Computed values

Cd2SSe [P-4m2], neutral Cd vacancy defect (VCd), periodic cell with 32 atoms by optB86b-vdW (remark: doubtful: the moment doesn't fit the electron count, so bands are partly filled on this k-mesh) -> total magnetization of the cell 0.878 μB, largest local spin magnetic moment μ_spin 0.130 μB